Relaxed structures from a DFT study of interstitial H in amorphous In-Hf oxide (In:Hf = 5:1)

They can include metastable forms and reference structures, such as a clean host or a free molecule. Learned potentials proposed many of the starting structures, and made any amorphous part.

A periodic cell (HHf10In50O95, charge +1), relaxed in r2SCAN:
156
Lattice="12.6233 0 0 0 12.6233 0 0 0 12.6233" pbc="T T T"
O 3.051 0.111 0.084
In 7.587 8.975 0.073
O 9.883 5.372 0.198
O 11.832 7.212 0.153
In 11.292 12.265 0.185
O 2.302 4.184 0.286
O 3.363 7.102 0.317
In 10.074 3.229 0.421
O 4.014 10.091 0.377
In 3.126 2.268 0.501
In 7.846 5.847 0.522
In 1.338 6.891 0.597
O 10.869 10.231 0.663
O 5.663 5.144 0.828
Hf 6.229 3.034 0.877
O 1.103 1.712 0.958
In 7.799 12.246 0.981
In 2.223 10.924 1.163
In 0.495 3.739 1.274
O 9.059 7.833 1.303
O 1.132 8.966 1.332
O 8.294 3.066 1.381
O 8.123 10.324 1.65
O 6.179 8.134 1.723
O 5.784 11.886 1.725
O 4.686 1.917 1.772
O 11.149 0.864 1.865
In 4.658 6.589 1.857
In 10.598 6.243 2.021
O 11.181 3.918 2.167
O 0.835 5.691 2.277
Hf 9.871 9.441 2.275
In 5.217 9.918 2.289
O 8.361 5.793 2.614
In 0.504 0.761 2.828
O 1.009 11.357 2.804
O 6.309 3.405 2.936
O 8.29 0.114 2.955
O 3.622 11.066 2.992
O 11.201 7.978 3.06
In 4.618 0.478 3.215
In 0.299 9.312 3.236
O 3.288 7.283 3.278
In 8.249 3.884 3.435
O 11.087 10.548 3.541
O 0.624 2.735 3.586
In 7.427 7.49 3.595
In 10.088 0.667 3.7
O 2.49 0.864 3.851
O 3.151 4.289 3.946
O 5.652 6.229 3.938
O 8.621 9.212 4.019
Hf 1.884 5.965 4.063
O 10.691 5.565 4.161
O 5.781 9.119 4.246
Hf 11.607 3.809 4.313
In 7.76 11.184 4.255
O 9.7 2.666 4.389
In 5.266 4.089 4.582
In 2.378 11.406 4.639
O 0.797 7.679 4.743
O 5.831 12.145 4.66
O 11.888 0.369 4.758
Hf 2.313 2.719 4.929
Hf 4.486 7.565 5.035
O 4.38 2.176 5.051
O 0.682 4.707 5.136
In 11.393 7.206 5.202
O 0.727 10.264 5.251
O 7.429 4.134 5.44
O 9.519 11.893 5.399
O 3.501 9.329 5.523
Hf 11.357 10.925 5.54
O 7.948 6.982 5.672
O 3.009 6.392 5.763
In 5.242 10.518 5.926
O 10.71 9.014 6.096
O 11.432 3.219 6.248
O 7.383 10.513 6.262
O 3.563 12.091 6.288
H 2.063 0.405 6.356
O 1.473 1.191 6.399
In 5.269 0.911 6.476
In 8.726 2.699 6.489
In 8.54 8.836 6.487
O 7.297 1.141 6.608
In 1.771 8.742 6.592
O 5.184 4.695 6.675
In 11.808 1.188 6.841
O 5.519 7.363 6.801
O 2.317 3.526 6.9
Hf 6.933 5.67 6.915
O 11.738 6.18 6.998
O 11.995 11.744 7.312
In 0.225 4.377 7.406
In 8.536 12.186 7.367
O 9.835 1.28 7.599
In 3.397 5.31 7.64
O 8.64 4.429 7.757
O 5.499 11.479 7.824
O 2.313 10.422 7.882
O 2.825 7.536 8.119
O 9.202 7.588 8.099
O 0.277 8.808 8.076
O 4.058 1.296 8.244
O 9.513 10.377 8.188
In 10.227 5.742 8.304
In 2.071 1.934 8.402
O 0.039 2.295 8.47
In 10.897 8.809 8.541
Hf 3.631 11.686 8.635
In 4.785 8.161 8.652
O 1.588 5.251 8.792
In 0.516 10.883 8.848
O 6.711 8.931 8.931
O 6.779 5.847 9.004
O 11.55 4.549 9.437
O 6.907 2.408 9.538
In 1.109 7.287 9.475
O 7.996 12.136 9.488
O 1.816 12.483 9.455
O 4.137 4.386 9.722
In 6.319 10.813 9.749
O 4.227 9.997 9.805
In 8.053 4.146 9.864
O 11.578 7.27 9.854
In 7.964 7.514 9.882
In 4.877 2.207 10.011
In 11.493 2.595 10.193
O 11.586 10.263 10.209
O 9.352 5.823 10.286
In 9.524 10.88 10.341
O 4.886 12.586 10.333
O 4.379 7.147 10.413
O 2.253 2.334 10.526
In 8.031 1.156 10.793
In 2.245 4.439 10.782
O 9.484 2.692 10.936
O 1.497 8.747 11.004
O 8.903 9.05 11.013
In 5.434 5.514 11.123
O 11.931 0.83 11.159
Hf 11.302 5.814 11.274
O 0.906 5.959 11.282
In 1.358 0.531 11.432
In 3.545 8.693 11.522
O 7.128 4.293 11.737
O 6.957 7.142 11.755
O 6.658 10.74 11.847
O 4.777 2.899 11.966
O 11.887 3.812 12.037
O 9.302 12.345 11.972
In 12.367 9.309 12.103
In 4.999 12.036 12.349
O 0.625 11.371 12.406
O 6.816 1.144 12.524

A periodic cell (HHf10In50O95, charge +1), relaxed in HSE06:
156
Lattice="12.6233 0 0 0 12.6233 0 0 0 12.6233" pbc="T T T"
O 3.039 0.12 0.084
O 11.845 7.269 0.08
In 7.601 8.966 0.062
O 2.34 4.146 0.242
O 9.888 5.407 0.213
In 11.3 12.282 0.214
O 3.351 7.136 0.32
In 10.076 3.278 0.426
O 3.984 10.105 0.368
In 7.826 5.819 0.506
In 3.14 2.249 0.551
In 1.327 6.951 0.553
O 10.892 10.25 0.677
O 5.635 5.137 0.801
Hf 6.231 3.025 0.879
In 7.806 12.215 0.972
O 1.136 1.771 1.081
In 0.518 3.789 1.208
In 2.204 10.939 1.17
O 9.072 7.841 1.303
O 1.123 9 1.331
O 8.302 3.152 1.386
O 8.146 10.305 1.612
O 6.164 8.137 1.712
O 5.785 11.856 1.701
O 4.704 1.899 1.811
In 4.653 6.592 1.83
O 11.169 0.835 1.915
In 10.511 6.265 2.047
O 11.243 3.897 2.162
O 0.91 5.699 2.2
Hf 9.887 9.438 2.27
In 5.202 9.901 2.276
O 8.287 5.817 2.591
O 1.021 11.38 2.817
O 8.321 0.065 2.945
In 0.503 0.786 2.885
O 6.305 3.428 2.938
O 11.222 7.961 3.037
O 3.629 11.044 2.988
In 4.649 0.424 3.202
In 0.303 9.328 3.234
O 3.309 7.292 3.263
In 8.227 3.931 3.457
In 7.389 7.501 3.589
O 11.107 10.517 3.554
In 10.076 0.688 3.723
O 0.641 2.712 3.783
O 2.542 0.817 3.863
O 5.633 6.218 3.94
O 3.105 4.267 4.014
Hf 1.884 5.97 4.022
O 8.608 9.206 4
O 10.557 5.569 4.133
O 5.775 9.103 4.234
Hf 11.595 3.841 4.309
In 7.779 11.176 4.272
O 9.662 2.683 4.404
In 5.248 4.089 4.578
In 2.405 11.39 4.641
O 0.829 7.752 4.697
O 5.85 12.11 4.653
O 11.867 0.357 4.775
Hf 2.376 2.616 4.962
Hf 4.478 7.564 5.024
O 4.428 2.161 5.082
O 0.466 5.001 5.053
In 11.479 7.124 5.172
O 0.748 10.301 5.272
O 9.522 11.872 5.398
O 7.386 4.129 5.457
O 3.524 9.338 5.541
Hf 11.371 10.912 5.541
O 2.977 6.418 5.741
O 7.891 6.981 5.664
In 5.272 10.499 5.933
O 10.738 8.97 6.069
O 11.502 3.216 6.231
O 7.404 10.473 6.268
O 3.59 12.078 6.29
H 2.124 0.357 6.407
O 1.526 1.137 6.431
In 8.588 8.804 6.415
In 5.271 0.877 6.497
In 8.663 2.686 6.491
O 7.283 1.103 6.632
In 1.782 8.764 6.588
O 5.136 4.708 6.675
In 11.804 1.195 6.831
O 5.483 7.358 6.816
O 2.217 3.543 6.859
Hf 6.894 5.676 6.92
O 11.694 6.185 7.022
O 11.985 11.759 7.312
In 0.183 4.391 7.432
In 8.561 12.167 7.371
O 9.821 1.285 7.539
In 3.344 5.333 7.579
O 8.618 4.417 7.759
O 5.5 11.455 7.831
O 2.312 10.432 7.886
O 2.813 7.538 8.116
O 9.188 7.598 8.086
O 0.29 8.813 8.067
O 9.558 10.384 8.19
O 4.048 1.305 8.257
In 10.189 5.742 8.307
In 2.052 1.936 8.404
O 0.017 2.262 8.481
In 10.908 8.791 8.494
Hf 3.636 11.681 8.647
In 4.768 8.163 8.66
O 1.598 5.25 8.779
In 0.507 10.891 8.818
O 6.78 5.844 9.012
O 6.679 8.921 8.976
O 11.537 4.545 9.414
In 1.109 7.289 9.472
O 8.013 12.122 9.493
O 1.812 12.466 9.46
O 6.925 2.39 9.567
O 4.157 4.366 9.771
O 11.579 7.261 9.81
O 4.216 9.997 9.81
In 6.326 10.81 9.754
In 8.055 4.136 9.867
In 7.964 7.522 9.872
In 4.894 2.201 10.018
In 11.509 2.613 10.212
O 11.607 10.265 10.198
O 9.347 5.821 10.284
In 9.548 10.865 10.33
O 4.893 12.574 10.34
O 4.384 7.161 10.421
O 2.209 2.339 10.499
In 8.06 1.141 10.806
In 2.266 4.434 10.772
O 9.497 2.691 10.947
O 1.498 8.71 11.027
O 8.893 9.056 11
In 5.453 5.535 11.089
O 11.963 0.897 11.244
Hf 11.312 5.847 11.262
O 0.911 5.941 11.265
In 1.373 0.527 11.414
In 3.543 8.701 11.519
O 7.112 4.298 11.72
O 6.979 7.137 11.756
O 6.642 10.727 11.845
O 4.793 2.783 11.991
O 11.874 3.847 12.031
O 9.331 12.322 11.958
In 12.37 9.345 12.091
In 4.978 12.007 12.342
O 0.627 11.394 12.405
O 6.895 1.153 12.557

A periodic cell (HHf10In50O95, charge +1), relaxed in r2SCAN:
156
Lattice="12.6233 0 0 0 12.6233 0 0 0 12.6233" pbc="T T T"
O 3.033 0.156 0.061
O 11.842 7.254 0.067
O 2.389 4.179 0.224
O 9.923 5.307 0.205
In 7.504 8.913 0.158
O 3.398 7.141 0.341
O 3.96 10.12 0.338
In 11.595 12.289 0.445
In 10.182 3.051 0.543
In 7.872 5.695 0.46
In 1.357 6.98 0.519
O 10.811 10.276 0.471
In 3.139 2.261 0.565
O 5.647 5.085 0.806
Hf 6.222 2.97 0.91
O 1.118 1.829 1.087
In 2.146 11 1.111
In 7.763 12.247 1.058
In 0.555 3.86 1.198
O 9.072 7.84 1.286
O 1.105 9.038 1.323
O 8.299 3.149 1.363
O 8.202 10.33 1.621
O 6.108 8.165 1.736
O 10.992 1.169 1.805
O 4.685 1.823 1.84
O 5.719 11.747 1.792
In 4.676 6.532 1.863
In 10.51 6.25 2.018
O 0.425 11.625 2.149
O 11.288 4.012 2.181
O 0.994 5.743 2.172
Hf 9.906 9.425 2.265
In 4.921 9.821 2.36
O 8.261 5.811 2.552
In 0.465 0.912 2.909
O 6.307 3.393 2.943
O 8.203 0.153 3.004
O 11.269 7.955 2.966
O 3.303 11.002 2.98
In 4.47 0.276 3.202
In 0.316 9.476 3.228
O 3.354 7.339 3.294
In 8.238 3.939 3.453
In 7.376 7.484 3.571
O 11.042 10.519 3.585
In 10.042 0.681 3.697
O 0.659 2.823 3.793
O 2.435 0.786 3.886
O 5.641 6.174 3.948
O 3.116 4.306 4.027
Hf 1.92 5.995 3.986
O 8.602 9.185 3.976
O 10.429 5.549 4.152
In 7.69 11.17 4.239
Hf 11.559 3.875 4.304
O 5.725 9.089 4.262
O 9.684 2.686 4.389
In 5.257 4.042 4.581
O 0.884 7.816 4.623
O 11.872 0.383 4.709
O 5.744 12.111 4.702
Hf 2.364 2.639 4.992
O 0.372 5.16 4.952
O 4.373 2.119 5.083
In 11.564 7.016 5.108
Hf 4.504 7.54 5.084
O 0.735 10.378 5.184
O 9.479 11.929 5.313
In 1.989 11.973 5.412
O 7.418 4.088 5.458
O 7.871 6.956 5.667
Hf 11.189 10.828 5.674
O 2.927 6.442 5.8
O 3.611 9.229 5.811
O 10.842 8.803 5.887
In 5.253 10.503 6.023
O 11.48 3.281 6.249
O 7.375 10.443 6.229
O 1.457 1.192 6.327
In 8.661 8.791 6.318
In 1.707 8.636 6.441
In 5.345 0.917 6.495
In 8.777 2.684 6.478
O 7.36 1.114 6.624
O 3.699 12.015 6.575
O 5.17 4.588 6.677
In 11.874 1.232 6.769
O 2.212 3.579 6.845
Hf 6.932 5.605 6.915
O 5.469 7.185 6.863
O 11.807 6.213 7.074
O 12.231 11.789 7.2
In 8.582 12.16 7.382
O 9.904 1.253 7.542
In 0.19 4.368 7.513
O 9.855 10.421 7.463
In 3.414 5.287 7.596
O 8.691 4.41 7.755
O 0.292 8.907 8.028
O 5.71 11.519 7.966
O 9.22 7.647 8.094
O 2.424 10.324 8.116
O 2.778 7.693 8.18
O 4.143 1.361 8.259
In 2.092 1.859 8.293
In 10.239 5.785 8.308
O 0.057 2.268 8.497
In 10.892 8.846 8.514
H 2.606 9.446 8.51
In 4.829 8.093 8.657
O 1.655 5.278 8.78
Hf 3.853 11.77 8.78
O 6.752 8.84 8.886
In 0.489 10.938 8.874
O 6.814 5.776 9.006
O 1.878 12.479 9.343
O 11.559 4.535 9.439
In 1.073 7.261 9.454
O 6.973 2.294 9.557
O 8.312 11.937 9.588
O 4.181 4.371 9.716
O 11.575 7.27 9.825
O 4.355 9.982 9.84
In 6.543 10.681 9.786
In 8.106 4.069 9.858
In 7.973 7.446 9.887
In 4.919 2.247 10.036
O 11.506 10.234 10.124
In 11.52 2.566 10.227
O 9.365 5.804 10.289
O 4.865 0.01 10.395
O 2.289 2.327 10.426
O 4.391 7.111 10.415
In 2.278 4.418 10.747
In 8.101 1.078 10.836
O 9.52 2.657 10.954
O 1.535 8.657 11.006
O 8.772 9.061 11.011
In 9.671 10.865 10.979
In 5.442 5.479 11.135
In 1.437 0.543 11.311
O 12.003 0.848 11.286
Hf 11.31 5.785 11.285
O 0.901 5.909 11.269
In 3.593 8.685 11.513
O 7.107 4.221 11.688
O 6.968 7.079 11.773
O 6.686 10.751 11.881
O 4.784 2.851 12.006
O 11.903 3.794 12.042
In 12.408 9.298 12.053
O 0.728 11.28 12.085
O 9.373 12.513 12.208
In 5 12.011 12.388
O 6.792 1.095 12.55

A periodic cell (HHf10In50O95, charge +1), relaxed in HSE06:
156
Lattice="12.6233 0 0 0 12.6233 0 0 0 12.6233" pbc="T T T"
O 11.875 7.306 0.002
O 3.022 0.162 0.067
In 7.517 8.897 0.143
O 2.413 4.154 0.196
O 9.939 5.337 0.223
O 3.399 7.172 0.348
O 3.936 10.126 0.327
In 7.876 5.656 0.458
In 1.362 7.017 0.484
O 10.833 10.294 0.464
In 11.606 12.303 0.464
In 3.145 2.252 0.592
In 10.196 3.069 0.581
O 5.64 5.082 0.798
Hf 6.221 2.962 0.917
In 7.765 12.225 1.042
In 2.129 11.007 1.116
O 1.147 1.891 1.173
In 0.577 3.899 1.174
O 9.089 7.844 1.281
O 1.099 9.063 1.347
O 8.303 3.237 1.365
O 8.229 10.318 1.553
O 6.101 8.176 1.726
O 10.958 1.198 1.796
In 4.684 6.542 1.844
O 5.721 11.737 1.764
O 4.684 1.82 1.873
O 1.061 5.76 2.122
In 10.45 6.237 2.063
O 0.413 11.694 2.109
O 11.323 4.038 2.193
Hf 9.912 9.419 2.244
In 4.921 9.824 2.335
O 8.224 5.843 2.553
In 0.473 0.935 2.934
O 3.316 11.005 2.945
O 8.23 0.106 2.983
O 6.311 3.4 2.957
O 11.262 7.923 2.961
In 4.465 0.249 3.188
In 0.314 9.436 3.242
O 3.369 7.327 3.291
In 8.22 3.985 3.476
In 7.35 7.51 3.575
O 11.078 10.481 3.577
In 10.03 0.71 3.695
O 2.444 0.769 3.921
O 0.649 2.811 3.87
O 8.584 9.207 3.943
Hf 1.921 5.999 3.963
O 5.638 6.175 3.954
O 3.099 4.303 4.063
O 10.368 5.534 4.173
O 5.704 9.085 4.247
Hf 11.546 3.876 4.315
In 7.698 11.18 4.256
O 9.65 2.699 4.399
In 5.242 4.042 4.581
O 0.881 7.825 4.626
O 11.85 0.392 4.697
O 5.741 12.103 4.689
O 0.319 5.219 4.86
Hf 2.362 2.623 5.021
O 4.376 2.139 5.126
In 11.555 6.996 5.104
Hf 4.502 7.541 5.08
O 0.75 10.388 5.176
O 9.483 11.921 5.296
In 1.988 11.975 5.443
O 7.397 4.097 5.476
O 7.842 6.985 5.673
Hf 11.191 10.819 5.652
O 2.903 6.462 5.797
O 3.623 9.228 5.83
O 10.83 8.785 5.87
In 5.256 10.505 6.015
O 11.529 3.276 6.25
O 7.374 10.432 6.223
In 8.669 8.791 6.318
O 1.455 1.177 6.356
In 1.717 8.625 6.435
In 5.329 0.912 6.502
In 8.728 2.678 6.482
O 7.338 1.092 6.644
O 3.71 12.013 6.575
O 5.147 4.611 6.675
In 11.867 1.236 6.763
O 2.178 3.573 6.863
Hf 6.915 5.619 6.921
O 5.448 7.187 6.874
O 11.788 6.155 7.056
O 12.214 11.795 7.181
O 9.86 10.41 7.443
In 8.599 12.155 7.376
O 9.889 1.252 7.485
In 0.172 4.341 7.577
In 3.384 5.282 7.554
O 8.69 4.401 7.761
O 0.292 8.91 8.003
O 5.698 11.483 7.972
O 9.232 7.648 8.096
O 2.416 10.333 8.119
O 2.767 7.719 8.192
O 4.137 1.355 8.276
In 2.078 1.844 8.31
In 10.237 5.779 8.313
O 0.035 2.242 8.52
In 10.903 8.838 8.498
H 2.599 9.445 8.485
In 4.821 8.094 8.662
O 1.677 5.283 8.78
In 0.479 10.939 8.833
Hf 3.857 11.764 8.787
O 6.744 8.819 8.909
O 6.83 5.775 9.006
O 1.864 12.466 9.336
O 11.559 4.524 9.451
In 1.083 7.259 9.463
O 6.986 2.287 9.582
O 8.315 11.931 9.579
O 4.204 4.353 9.763
O 11.591 7.251 9.781
O 4.349 9.974 9.838
In 6.555 10.664 9.777
In 8.12 4.061 9.863
In 7.985 7.44 9.888
In 4.936 2.24 10.048
O 11.509 10.237 10.098
In 11.539 2.572 10.27
O 9.374 5.799 10.286
O 4.847 0.007 10.405
O 2.257 2.325 10.413
O 4.419 7.124 10.425
In 2.3 4.407 10.745
In 8.122 1.073 10.843
O 9.533 2.651 10.96
O 1.544 8.618 11.037
O 8.769 9.067 10.998
In 9.681 10.855 10.97
In 5.466 5.492 11.119
In 1.457 0.521 11.295
O 12.044 0.879 11.347
Hf 11.325 5.803 11.288
O 0.909 5.884 11.263
In 3.601 8.691 11.507
O 7.099 4.225 11.672
O 7.003 7.062 11.78
O 6.659 10.728 11.861
O 4.797 2.775 12.029
In 12.421 9.328 12.045
O 11.89 3.809 12.064
O 0.744 11.273 12.071
O 9.376 12.491 12.183
In 4.98 11.981 12.376
O 6.849 1.111 12.573

A periodic cell (HHf10In50O95, charge +1), relaxed in r2SCAN:
156
Lattice="12.6233 0 0 0 12.6233 0 0 0 12.6233" pbc="T T T"
O 3.004 0.123 0.08
O 3.268 7.035 0.126
O 11.768 7.225 0.13
In 7.491 8.904 0.125
O 9.862 5.311 0.21
O 3.897 10.004 0.19
O 2.263 4.157 0.317
In 11.527 12.281 0.384
In 10.122 3.038 0.549
In 7.813 5.645 0.496
O 10.763 10.266 0.472
In 1.259 6.877 0.614
In 3.051 2.226 0.668
O 1.035 1.706 1.021
Hf 6.151 2.949 1.022
In 2.149 10.88 1.036
In 7.677 12.267 0.998
O 5.833 5.032 1.245
O 8.238 3.258 1.325
In 0.459 3.749 1.268
O 9.041 7.842 1.309
O 1.087 8.949 1.294
In 4.636 6.638 1.568
O 5.628 11.802 1.565
O 10.971 1.162 1.727
O 6.077 8.185 1.663
O 8.105 10.339 1.653
O 4.564 1.872 1.996
In 10.537 6.289 2.009
O 0.442 11.514 2.136
O 11.198 4.016 2.187
Hf 9.867 9.448 2.25
O 0.927 5.676 2.316
In 5.128 9.906 2.498
O 8.359 5.803 2.667
O 8.253 0.172 2.921
In 0.54 0.763 2.92
O 3.299 10.87 2.86
O 11.296 8.044 2.976
In 4.335 0.158 3.13
O 6.41 3.034 3.121
In 0.287 9.548 3.177
O 3.59 6.999 3.335
In 8.26 3.867 3.447
In 10.106 0.651 3.626
O 0.61 2.734 3.608
O 10.953 10.621 3.558
In 7.421 7.418 3.66
O 2.41 0.764 4.005
O 3.226 4.121 4.026
O 8.629 9.157 3.995
Hf 1.996 5.888 4.083
O 5.726 11.534 4.137
O 10.754 5.619 4.163
O 5.781 8.747 4.232
In 7.818 11.165 4.152
O 9.804 2.667 4.294
Hf 11.613 3.836 4.293
In 5.263 3.833 4.591
O 5.925 5.871 4.61
O 11.91 0.362 4.726
O 1.021 7.687 4.728
Hf 2.196 2.715 5.052
In 11.628 7.176 5.149
O 0.724 10.33 5.12
O 0.755 4.623 5.158
Hf 4.632 7.321 5.167
O 9.492 12.031 5.321
O 4.286 1.966 5.439
O 7.649 4.026 5.484
H 4.163 0.973 5.731
Hf 11.185 10.889 5.666
In 1.879 11.972 5.721
O 3.033 6.226 5.799
O 7.899 7.035 5.807
O 10.827 8.884 5.897
In 5.324 10.709 6.005
O 7.415 10.555 6.175
O 11.35 3.27 6.27
O 4.056 9.044 6.27
O 3.873 12.249 6.321
O 1.391 1.261 6.424
In 8.658 8.88 6.382
In 9.055 2.737 6.469
In 1.817 8.803 6.537
O 7.438 1.247 6.557
In 11.859 1.215 6.839
O 5.349 4.105 6.827
Hf 6.986 5.514 6.812
O 2.33 3.553 6.983
O 11.839 6.187 7.025
O 5.261 6.707 7.094
O 12.263 11.783 7.186
In 5.76 2.075 7.302
In 8.529 12.215 7.353
In 0.236 4.374 7.483
O 9.834 10.491 7.47
O 2.283 10.72 7.56
O 9.932 1.239 7.673
In 3.499 5.291 7.701
O 8.737 4.431 7.787
O 0.263 8.945 8.039
O 5.731 11.575 7.963
O 2.639 7.582 8.082
O 9.257 7.718 8.124
In 10.266 5.848 8.319
O 4.094 1.416 8.373
In 2.061 1.932 8.4
In 4.635 8.305 8.395
O 0.032 2.329 8.521
In 10.883 8.94 8.57
Hf 3.817 11.846 8.551
O 6.669 8.834 8.77
O 1.633 5.23 8.856
In 0.596 10.895 8.882
O 6.861 5.731 8.993
O 6.742 2.341 9.413
In 1.006 7.242 9.393
O 1.902 12.485 9.422
O 11.513 4.553 9.461
O 8.23 11.976 9.544
O 4.181 10.068 9.649
O 4.124 4.358 9.735
In 6.46 10.67 9.711
O 11.537 7.282 9.834
In 7.932 7.493 9.831
In 8.095 4.099 9.863
O 11.476 10.302 10.133
In 11.427 2.569 10.207
O 4.383 7.225 10.197
In 4.738 2.196 10.296
O 9.334 5.849 10.296
O 4.866 0.006 10.354
O 2.319 2.338 10.53
In 5.527 5.615 10.744
In 7.972 1.092 10.762
In 2.232 4.458 10.836
O 1.415 8.767 10.835
O 9.394 2.654 10.885
In 9.599 10.905 10.901
O 8.771 9.058 10.978
O 11.944 0.843 11.231
Hf 11.245 5.774 11.292
O 0.834 5.939 11.314
In 3.454 8.673 11.324
In 1.383 0.541 11.368
O 6.94 4.285 11.63
O 6.927 7.068 11.759
O 6.672 10.702 11.79
In 12.347 9.27 12.029
O 11.82 3.76 12.051
O 0.662 11.267 12.098
O 4.676 2.924 12.188
In 4.87 11.822 12.245
O 9.294 12.516 12.159
O 6.796 1.22 12.515

A periodic cell (HHf10In50O95, charge +1), relaxed in HSE06:
156
Lattice="12.6233 0 0 0 12.6233 0 0 0 12.6233" pbc="T T T"
O 2.983 0.145 0.08
O 3.248 7.058 0.144
O 11.777 7.25 0.111
In 7.462 8.914 0.098
O 3.831 10.042 0.125
O 9.871 5.329 0.243
O 2.283 4.127 0.278
In 11.531 12.296 0.383
In 7.821 5.66 0.5
O 10.782 10.28 0.463
In 10.139 3.052 0.604
In 1.249 6.913 0.604
In 3.061 2.222 0.688
Hf 6.159 2.965 1.02
In 2.133 10.893 1.026
In 7.676 12.268 0.991
O 1.056 1.761 1.111
In 0.481 3.788 1.235
O 5.84 5.059 1.234
O 8.248 3.287 1.343
O 9.024 7.838 1.303
O 1.072 8.977 1.304
O 5.984 8.256 1.541
O 5.628 11.792 1.538
In 4.633 6.657 1.557
O 8.114 10.338 1.58
O 10.927 1.169 1.705
O 4.581 1.857 2.002
In 10.527 6.312 2.024
O 0.435 11.554 2.118
O 11.252 4.027 2.197
Hf 9.848 9.447 2.22
O 0.982 5.683 2.292
In 5.133 9.905 2.497
O 8.348 5.816 2.693
O 3.311 10.872 2.821
O 8.26 0.13 2.917
In 0.553 0.773 2.946
O 11.302 8.064 2.955
In 4.338 0.134 3.099
O 6.396 3.075 3.128
In 0.246 9.599 3.146
O 3.624 6.959 3.351
In 8.244 3.881 3.465
O 10.938 10.628 3.532
In 10.093 0.666 3.618
O 0.59 2.695 3.71
In 7.465 7.396 3.735
O 2.429 0.744 4.017
O 3.217 4.102 4.041
O 8.618 9.17 3.967
O 10.776 5.651 4.148
Hf 2.004 5.885 4.091
O 5.72 11.488 4.123
O 5.8 8.67 4.17
In 7.818 11.156 4.166
O 9.802 2.68 4.279
Hf 11.616 3.849 4.304
In 5.241 3.827 4.606
O 11.882 0.352 4.713
O 5.95 5.837 4.687
O 1.039 7.668 4.782
Hf 2.19 2.706 5.076
O 0.721 10.343 5.087
O 0.751 4.645 5.158
In 11.648 7.179 5.166
Hf 4.647 7.301 5.181
O 9.477 12.023 5.312
O 4.282 1.976 5.468
O 7.692 4.031 5.502
Hf 11.176 10.89 5.636
H 4.173 0.993 5.725
In 1.903 11.959 5.706
O 3.059 6.195 5.804
O 7.896 7.057 5.849
O 10.813 8.882 5.873
In 5.328 10.721 6.022
O 7.409 10.543 6.177
O 11.354 3.268 6.273
O 4.091 9.036 6.26
O 3.882 12.232 6.329
O 1.391 1.23 6.432
In 8.665 8.888 6.42
In 9.061 2.74 6.478
In 1.826 8.798 6.543
O 7.44 1.252 6.594
In 11.866 1.218 6.82
O 5.365 4.079 6.839
Hf 6.98 5.497 6.823
O 2.301 3.546 7.001
O 11.81 6.159 7.024
O 5.247 6.682 7.126
O 12.229 11.786 7.164
In 5.765 2.066 7.337
In 8.552 12.22 7.349
In 0.224 4.372 7.501
O 9.828 10.476 7.468
O 2.265 10.715 7.53
O 9.943 1.228 7.627
In 3.493 5.278 7.702
O 8.742 4.42 7.81
O 0.26 8.949 8.036
O 5.729 11.571 7.978
O 2.636 7.595 8.087
O 9.275 7.717 8.145
In 10.264 5.838 8.338
O 4.086 1.417 8.374
In 2.049 1.917 8.395
In 4.638 8.288 8.403
O 0.021 2.321 8.523
In 10.892 8.932 8.577
Hf 3.814 11.835 8.558
O 6.671 8.814 8.772
In 0.566 10.912 8.821
O 1.636 5.242 8.853
O 6.877 5.724 9.004
O 6.725 2.335 9.441
In 1.008 7.24 9.399
O 1.877 12.466 9.397
O 11.521 4.549 9.472
O 8.232 11.981 9.534
O 4.173 10.052 9.62
O 4.121 4.369 9.748
In 6.474 10.648 9.69
O 11.548 7.27 9.822
In 7.945 7.487 9.836
In 8.101 4.093 9.879
O 11.473 10.311 10.116
In 11.436 2.577 10.225
O 4.403 7.231 10.215
In 4.718 2.192 10.3
O 9.343 5.844 10.306
O 4.796 0.014 10.361
O 2.312 2.333 10.506
In 5.545 5.617 10.731
In 7.981 1.09 10.764
O 9.397 2.642 10.848
In 2.232 4.451 10.823
O 1.407 8.71 10.874
In 9.599 10.905 10.887
O 8.747 9.081 10.964
In 1.403 0.522 11.338
O 11.984 0.878 11.265
Hf 11.254 5.78 11.302
O 0.826 5.908 11.328
In 3.447 8.662 11.319
O 6.945 4.298 11.634
O 6.956 7.061 11.745
O 6.632 10.702 11.749
In 12.353 9.292 12.026
O 11.794 3.761 12.067
O 0.657 11.276 12.093
O 9.291 12.5 12.136
O 4.69 2.89 12.196
In 4.847 11.811 12.231
O 6.844 1.241 12.532
